First-principles data

When SrPd2Cu3 (10-10) (space group P6/mmm) (outermost layer half a plane of SrCu, subsurface Pd) is calculated with r2SCAN, the directionally averaged tensile surface stress is 1.2 N/m.

When interstitial hydrogen in Al4SiO8 (space group C2/m) is calculated with DD-RSH-CAM, the ε(-/+) − Ev is 5.83 eV and the Ec − ε(-/+) is 3.06 eV.